{"formula": "KNiO2", "sg": "No. 12", "xc": "r²SCANh", "electronic band gap (r2SCANh hybrid meta-GGA) [eV]": 1.84, "minimum direct gap minus fundamental gap from r2SCANh [eV]": 0.17}